DFT results

According to transition-state theory on ωB97M-V//r2SCAN+rVV10, the reaction [C4H10O3P]* + Ru(chd)(CO)3 → [C4H10O3P]Ru(chd)(CO)2* + CO (Ru(chd)(CO)3 = tricarbonyl(1,3-cyclohexadiene)ruthenium) at a full inhibitor layer of butylphosphonic acid (bound by BuPO3H2 + OH* → PC4H10O3* + H2O; 3.4 per nm²) on amorphous SiO2 surface with an OH density of 4.1 nm⁻² (1.45 nm² supercell, gas pressure 10 Pa) (remark: not checked against measurements; one patch of a glass that a learned potential made; the slab has a lower form; with estimated vibrations) has a Arrhenius activation energy of desorption of the gaseous product (250 °C) of 0.22 eV and a log10 of the rate constant of desorption of the gaseous product in s⁻¹ (250 °C) of 11.3.
According to HSE06, tin incorporated on the phosphorus sublattice in zinc blende BP (space group #216) (q = -1) has a distance from Sn to B (the 4 nearest B) of 2.16 Å and a stretching force constant between Sn and B (the 4 nearest B) of 11.4 eV/Å².
According to transition-state theory on r2SCAN+rVV10, Mo(CO)6 adsorbed on a full inhibitor layer of butylamine (bound by BuNH2 → C4H11N*; 1.7 per nm²) on a-Si3N4 slab terminated by NH2 (4.3 nm⁻²) and NH (4.3 nm⁻²) (1.16 nm² supercell, gas pressure 10 Pa) (remark: not checked against measurements; one patch of a glass that a learned potential made; the slab has a lower form; with estimated vibrations) has a log10 of the equilibrium fractional coverage by the intact molecule, ignoring reactions (250 °C) of -7.7.
At the r2SCAN level, an In atom (bonded to 5 O; 3.48 Å from the defect) at interstitial H (charge -1; as H on metal; nearest metals Zn at 1.6 Å, Zn at 1.7 Å, Ga at 2.5 Å, Ga at 2.8 Å and In at 3.5 Å) in InGaZnO4 with an amorphous structure (remark: not checked against measurements; a learned potential made the glass; usually not the lowest form at this charge; includes a lasting rearrangement of the glass; without the cell's charged background, about 0.2 eV higher per unit of positive charge; with the core hole its sign may differ) shows an initial-state In 1s binding-energy shift (relative to its element's mean in the defect-free film) of 0.49 eV and an initial-state In 1s binding-energy shift (relative to the same atom without the defect) of 0.00 eV.
According to transition-state theory on optB88-vdW//r2SCAN+rVV10, the reaction [C3H9OSi]* + Hf(NMe2)4 → NMe2* + [C3H9OSi]Hf(NMe2)3* (Hf(NMe2)4 = tetrakis(dimethylamido)hafnium) at a full inhibitor layer of methoxytrimethylsilane (bound by SiMe3(OMe) → SiC4H11O* + ½ H2; 2.5 per nm²) on bare (0001) face of ruthenium (1.57 nm² supercell, gas pressure 10 Pa) (remark: not checked against measurements; from a constrained structure, not a true saddle; the product can fall back, so it assumes a further step that takes 1 s; with estimated vibrations) has a log10 of the net rate per site in s⁻¹, ignoring competing reactions (150 °C) of -21.1, a log10 of the net rate per site in s⁻¹, ignoring competing reactions (250 °C) of -20.9 and a log10 of the net rate per site in s⁻¹, ignoring competing reactions (350 °C) of -20.7.
At the one-shot HSE06 on r2SCAN+rVV10 orbitals and geometries level, a free-standing (112) film of 8 cation layers cut from tetragonal (P42/nmc) HfO2 (indexed on a 3.6 × 3.6 × 5.2 Å cell, at +1.5% biaxial strain, bare) (remark: not checked against measurements; it may have no barrier to the lower form; only metastable; the k-mesh can miss a band edge) shows an electron affinity (from the bulk band edge, face with the higher vacuum level) of 1.50 eV and an electron affinity (from the bulk band edge, face with the lower vacuum level) of 0.71 eV.
According to r2SCAN with semicore states, a Zn atom (bonded to 5 O at 1.95 to 2.48 Å) in amorphous In-Ga-Zn oxide (In:Ga:Zn = 1:1:4) (defect-free, quenched sample 4) (remark: such values missed their lab check; a learned potential made the glass; the sign means little, as η is near 1) has a quadrupole coupling C_Q of ⁶⁷Zn of 11.2 MHz.
According to r2SCAN+rVV10+SOC, S-site Pb in free-standing 2H-WS2 single layer (remark: such values missed their lab check) has a transition level above valence band (0/-1) of 1.24 eV, a transition level below conduction band (0/-1) of 0.47 eV, a transition level relative to the vacuum level (0/-1) of -4.48 eV, a transition level above valence band (-1/-2) of 2.32 eV, a transition level below conduction band (-1/-2) of -0.61 eV and a transition level relative to the vacuum level (-1/-2) of -3.40 eV.
At the harmonic transition-state theory on r2SCAN+rVV10//rev-vdW-DF2 level, the reaction CoH(PF3)4* → Co(PF3)4* + H* on Si-terminated CoSi2(111) (remark: the same calculation in rev-vdW-DF2 missed its lab check on barriers; the surface itself rearranges) shows a log10 of the backward rate constant in s⁻¹ (300 °C, per site at unit coverages) of 9.5.
At the DD-PBE0 on HSE06 geometries level, a substitutional copper impurity in Si (charge 0, spin 1/2, about Cs symmetry, nucleus: Cu with 4 Si at 2.28 to 2.37 Å, part of the defect, 2.37 Å from the atom with the most spin) (remark: not checked against measurements; not the lowest state that a search found; not HSE06's ground state; may be spin-contaminated; sensitive to the k-mesh; rough, as it's sensitive to the k-mesh) shows a quadrupole coupling eQVzz/h of ⁶³Cu of 45.4 MHz.
At the r2SCAN+rVV10//rev-vdW-DF2 level, the reaction Mo((CH3)3CN)2Cl2* + H* → Mo((CH3)3CN)2Cl* + HCl* on Mo(110) (remark: the same calculation in rev-vdW-DF2 missed its lab check; probably too high; only an estimate, as no saddle converged; the top lies below the separated reactants or products) shows an activation barrier from the separately adsorbed reactants of 2.40 eV.
At the rev-vdW-DF2 level, dissociation of adsorbed cyclo[CCCH2CH2CH(O)CHCH2CH2] into cyclo[CCCH2CH2CCH(O)CH2CH2]* and H* on Ir(211) shows a C-H distance in the transition state (breaking bond) of 1.44 Å, a magnitude of the transition state's imaginary frequency (rigid slab) of 654 cm-1, a net Bader charge on the adsorbate in the transition state of -0.79 e and a zero-point correction to the forward barrier of -0.19 eV.
At the CCSD(T)//ωB97X-D3(BJ) level, electron-impact ion-pair formation from gas-phase CFI giving CF⁺ and I⁻ (remark: not checked against measurements) shows a thermochemical threshold energy at 0 K of 8.03 eV.
According to r2SCAN+rVV10, a freestanding (001)-oriented Hf0.5Zr0.5O2 thin film 6 cation layers thick, cut from the ferroelectric orthorhombic Pca2_1 phase (polar axis c, Hf and Zr in alternate planes, 1×2 cell, with 2 × (OH⁻ added on the positive face and H⁺ added on the negative face), doped with 2 La for Hf and 1 O vacancy per 53 Å² cell, dopants in the middle layers) (remark: not checked against measurements; the doped film is only metastable) has a solution energy (taking up hexagonal La2O3 and giving off monoclinic HfO2) of 0.449 eV per La.
According to rev-vdW-DF2//r2SCAN+rVV10, the reaction Zr* + Hdmae(g) → Zr(dmae)* + H* (on O) (dmae = 2-dimethylaminoethoxide) at a top Zr atom (originally bonded to 6 O) on bare m-ZrO2(-111) surface (cell area 1.33 nm²) (remark: not checked against measurements) has a reaction energy of the ligand's uptake of -2.34 eV.
At the r2SCAN-D4//ωB97X-D3(BJ) level, dissociative electron ionisation of an isolated SbH2I molecule into SbHI⁺, atomic hydrogen and 2 outgoing electrons (remark: not checked against measurements) shows a thermochemical threshold energy at 0 K of 10.76 eV.